Simulation summary

We ran transition-state theory on HSE06-D3(BJ)//r²SCAN+rVV10 on the reaction SiHCl3(g) → SiHCl2* + Cl* (dissociative adsorption; the two halves go to the two atoms of one dimer) at whichever two nearby dimer atoms give the lowest path (bare Si and bare Si) on clean dimer-reconstructed Si(001)-2×1, four dimers per supercell (1.18 nm² cell) (remark: r2SCAN+rVV10 missed its lab check on barriers) and found that its log10 k_ads→TS (k in s⁻¹) at 800 °C is 11.3 and its log10 k_ads→TS (k in s⁻¹) at 1000 °C is 11.4. We ran transition-state theory on RPBE//r²SCAN+rVV10 on the reaction CH3* + H* → CH4(g) (recombinative desorption) at the two atoms of the upper terrace's last dimer (Si-CH3 and Ge-H) on (001)-oriented silicon with an otherwise bare 2×1 surface and rebonded SB step edges (4.73 nm² cell) (remark: r2SCAN+rVV10 missed its lab check on barriers; a structure isn't fully relaxed; the steps were kept buckled, though a level form with spins is lower in some methods) and found that its log10 of the rate constant in s⁻¹ at 400 °C is -3.4, its log10 of the rate constant in s⁻¹ at 600 °C is 0.5, its log10 of the rate constant in s⁻¹ at 800 °C is 3.0 and its log10 of the rate constant in s⁻¹ at 1000 °C is 4.6. We ran transition-state theory on HSE06-D3(BJ)//r²SCAN+rVV10 with a ωB97M-V cluster correction on the etch step (*O)3Si(OH) + HF(g) + HF(g) → (*O)2SiF(OH) + *OH + HF(g) (HF breaking the Si-O back bond, with a second HF as the proton's relay) on non-crystalline SiO2 with free OH at an areal density of 1.4 nm⁻² (at the Si that starts bonded to O at 1.62, O at 1.63, O at 1.65 and O at 1.66 Å, whose 1.66 Å bond breaks, 1.45 nm² cell) (remark: r2SCAN+rVV10 missed its lab check on barriers; a higher saddle may lie on the way; a lower adsorbed state, with the proton already passed, may exist; one patch of a glass that a learned potential made; one site of one small amorphous model; the surface is metastable, as it has a lower form) and found that its log10 of the elementary-step rate constant in s⁻¹ from the adsorbed state at T = 25 °C is -3.8, its log10 of the elementary-step rate constant in s⁻¹ from the adsorbed state at T = 250 °C is 3.3 and its log10 of the elementary-step rate constant in s⁻¹ from the adsorbed state at T = 600 °C is 7.1.